First-principles data

optB88-vdW run on Co6 Ge4 Si2 Ti1 (space group P-6m2, hexagonal) finished: V/N = 12.7 Å³ per atom
GGA-PBEsol run on SnGeSi (space group Imm2), +3% uniaxial strain along [100] finished: V/N = 25.7 Å³ per atom
optB88-vdW run on Br1 Cr1 S1 (space group Pmmn, orthorhombic), ferromagnetic (110) planes stacked antiferromagnetically finished: V/N = 21.6 Å³ per atom
GGA-PBEsol run on strontium vanadium oxide (SrVO3) (space group Pm-3m, cubic), at the lattice parameters of SrMoO3 (remark: doubtful: the k-mesh, or the interpolation on it, may be too coarse) finished: magnetic moment per atom = 0.07 μB/atom
PET-MAD-S 1.6 (machine-learned potential) run on Ge2 N2 O1 (space group Imm2, orthorhombic), [010] axis strained uniaxially by -3% finished: strain energy per atom = 6.222 meV per atom, applied uniaxial stress (σ > 0 for tension) = -4.762 GPa
optB86b-vdW run on intermetallic YBi (space group Fm-3m, cubic), at the lattice parameters of YSb finished: C44 = 19.30 GPa, Voigt-Reuss-Hill Poisson ratio ν_VRH = 0.287, speed of sound (longitudinal, polycrystalline) = 3.785 km/s, isotropic aggregate V_S = 2.068 km/s, Debye temperature (elastic) = 222.9 K
vdW-DF-cx run on Cd2FeO6, sheet (remark: doubtful: the run may have ended in a false, metastable or unconverged electronic or spin state) finished: magnetic moment per atom = 0.23 μB/atom
GGA-PBE run on iron zinc silicide (Fe6ZnSi) (space group P2/m, monoclinic), [100] axis strained uniaxially by +1.6% finished: density of states within about 0.2 eV of the Fermi energy = 0.631 states/eV per atom, near-E_F spin polarization = -6.82 %, largest on-site spin moment = 2.504 μB, strain energy per atom = 2.368 meV per atom, applied uniaxial stress (σ > 0 for tension) = 4.026 GPa